Within r²SCAN, KAuS2O8 (P-1, No. 2) is found to have a Vzz at the Au nucleus of 6.29 ×10²¹ V/m² and an Au quadrupolar asymmetry parameter ηQ of 0.40.
Within r²SCAN, HgAg2SiSe2S2 (C2, No. 5) is found to have a Vzz at the Hg nucleus of 23.5 ×10²¹ V/m², a Hg quadrupolar asymmetry parameter ηQ of 0.46, an abs(CQ) for Hg of 220 MHz and a highest NQR transition frequency for Hg of 114 MHz.
AuMn3Ti4 (P4/mmm, No. 123) was studied in r²SCAN, where its Vzz at the Au nucleus equals -18.2 ×10²¹ V/m², its Au quadrupolar asymmetry parameter ηQ equals 0.00, its abs(CQ) for Au equals 241 MHz and its highest NQR transition frequency for Au equals 120 MHz.
GaIrLa3 (C2/m, No. 12) was studied in r²SCAN, where its Vzz at the Ir nucleus equals -7.29 ×10²¹ V/m², its Ir quadrupolar asymmetry parameter ηQ equals 0.77, its abs(CQ) for Ir equals 144 MHz and its highest NQR transition frequency for Ir equals 78.8 MHz.
Within r²SCAN, In2PtPdBa (P4/nmm, No. 129) is found to have a Vzz at the Pt nucleus of -7.35 ×10²¹ V/m² and a Pt quadrupolar asymmetry parameter ηQ of 0.00.
HgLi3Na3Cl8 (R-3m, No. 166) was studied in r²SCAN, where its Vzz at the Hg nucleus equals 3.05 ×10²¹ V/m², its Hg quadrupolar asymmetry parameter ηQ equals 0.00, its abs(CQ) for Hg equals 28.5 MHz and its highest NQR transition frequency for Hg equals 14.3 MHz.
Within r²SCAN, Hg2Fr2F7 (C2/m, No. 12) is found to have a Vzz at the Hg nucleus of -22.6 ×10²¹ V/m², a Hg quadrupolar asymmetry parameter ηQ of 0.07, an abs(CQ) for Hg of 211 MHz and a highest NQR transition frequency for Hg of 106 MHz.
Within r²SCAN, RhPtZn6 (Fmmm) is found to have a Vzz at the Pt nucleus of -17.6 ×10²¹ V/m² and a Pt quadrupolar asymmetry parameter ηQ of 0.58.
InPt2Mg2 (Immm, No. 71) was studied in r²SCAN, where its Vzz at the Pt nucleus equals -26.6 ×10²¹ V/m² and its Pt quadrupolar asymmetry parameter ηQ equals 0.95.
NiIr4ZnGa2 (P4/mmm) was studied in r²SCAN, where its Vzz at the Ir nucleus equals 1.89 ×10²¹ V/m² and its Ir quadrupolar asymmetry parameter ηQ equals 0.21.
Within r²SCAN, Zn3AuNi2 (P4/mmm, No. 123) is found to have a Vzz at the Au nucleus of 14.8 ×10²¹ V/m² and an Au quadrupolar asymmetry parameter ηQ of 0.00.
Within r²SCAN, AlGa3IrSr (Pmma, No. 51) is found to have a Vzz at the Ir nucleus of 4.18 ×10²¹ V/m² and an Ir quadrupolar asymmetry parameter ηQ of 0.27.